We ran r2SCAN on Ba3AgTa2O9 (#12) (remark: elastically unstable) and found that its volumetric mass density is 7.84 g cm⁻³.
When Ir3Ge4 (#62) is calculated with r2SCAN, the n(Ir 5d) per atom summed over filled states is 8.1, the normalized first moment of the occupied Ir 5d projected density of states about EF is -3.43 eV, the n(Ge 4s) per atom summed over filled states is 1.4, the normalized first moment of the occupied Ge 4s projected density of states about EF is -9.66 eV, the n(Ge 4p) per atom summed over filled states is 2.6 and the normalized first moment of the occupied Ge 4p projected density of states about EF is -4.79 eV.